We ran r2SCAN+rVV10 on Ag2PtF6 in No. 148 and found that its hole effective mass in the ab plane is 8.5 m₀ and its hole effective mass along [001] is 21 m₀. When Gd2O2(SeO4) in I-42m is calculated with r2SCAN, the net spin moment is 0.0 μB per atom. When TiPd5Au6 in No. 65 is calculated with r2SCAN, the optical absorption per unit volume of a small spherical particle in water between 400 and 700 nm is 14 μm²/μm³ and the optical absorption per unit volume of a small spherical particle in water between 700 and 1350 nm is 3.3 μm²/μm³. When La2Ir5AlB2 in No. 127 is calculated with r2SCAN, the N(EF) is 0.25 per eV per atom.